Simulation summary

Calculations on interstitial O in non-crystalline Ga-Zn oxide of metal ratio Ga:Zn = 1:5 (at a site where it rests at charge 0 as a peroxide ion, with O bonded to Ga at 1.94 Å, Zn at 2.05 Å, Zn at 2.23 Å, and O bonded to Zn at 1.97 Å, Zn at 2.14 Å) with HSE06 (relaxed in HSE06) (remark: a learned potential made the glass; not checked against measurements, and a related check on crystals missed; one site in one model) yield an ε(2−/0) − E_v of 1.41 eV.

Calculations on a substitutional nitrogen impurity (N_O) in an amorphous oxide of In and Zn in the atomic ratio 1:2 (at an O site originally bonded to Zn at 1.92 Å, Zn at 1.99 Å, Zn at 2.08 Å, In at 2.10 Å) with HSE06 (relaxed in HSE06) (remark: a learned potential made the glass; not checked against measurements, and a related check on crystals missed; one site in one model) yield an E_c − ε(0/+) of -0.12 eV, an E_c − ε(−/0) of 0.94 eV, an ε(−/+) − E_v of 1.69 eV, an ε(0/+) − E_v of 2.22 eV and an ε(−/0) − E_v of 1.16 eV.